According to DFT-PBE, a (1 0 1)-oriented Cu$_{2}$GeSe$_{4}$ surface [I$\bar{4}$2m] (14.3 Å thick film) has a work function of 5.26 eV.
According to DFT-PBEsol, a Cl$_{\mathrm{O}}$ center in ordered Mg$_{0.5}$Zn$_{0.5}$O [R$\bar{3}$m] (substituted fraction x = 1/14) has a substitution energy of 4.84 eV.
According to DFT (LDA), a F$_{\mathrm{i}}$ (q = 0) center in trigonal tellurium (supercell of 27 atoms) has a calculated gap between the highest occupied and lowest unoccupied levels of 0.000 eV.
At the rev-vdW-DF2 level, WSeTe [P-3m1] shows a lattice parameter a of 3.418 Å and a unit cell dimension c of 13.62 Å.
According to PET-MAD-S 1.6+D3(BJ) (machine-learned potential), La$_{6}$Ag$_{2}$SiGeS$_{14}$ [P3] has a bulk modulus K of 65 GPa.
According to DFT-PBE, KRbLa$_{2}$Sn$_{4}$O$_{12}$ [I4/mmm] (remark: doubtful: the cell and its end members may not have kept one structure) has an energy of mixing ΔE$_{mix}$ (reference states: RbLaSn$_{2}$O$_{6}$ and KLaSn$_{2}$O$_{6}$, both in space group P4/mmm) of 0.208 meV per atom.
According to DFT-PBEsol, a Ga$_{\mathrm{Ge}}$ center (6-fold site) in CoNi$_{3}$Ge$_{2}$Si$_{2}$ [Pm] (25% Ga doping) has a near-Fermi-level density of states (DOS, window half-width ≈ 0.4 eV) of 0.315 states/eV per atom.
At the DFT-HSE06 level, a 2D slab of GeSSe shows a calculated bandgap of 0.65 eV.